compound  case  method  remark  size of the quadrupole coupling C_Q of ¹¹⁵In (mean over 7 sites where that is In) [MHz]  size of the quadrupole coupling C_Q of ¹¹⁵In (lowest of 7 sites where that is In) [MHz]  size of the quadrupole coupling C_Q of ¹¹⁵In (highest of 7 sites where that is In) [MHz]  scatter (1σ) of the size of the quadrupole coupling C_Q of ¹¹⁵In (over 7 sites where that is In) [MHz]
a-InGaZnO4 (cooling rate 3 K/ps)  nearest metal to an H on metal at interstitial H (charge -1)  r²SCAN  such values missed their lab check, which had only other elements; a learned potential made the glass; most sites include a lasting rearrangement of the glass; most sites probably have a lower form  279  102  470  132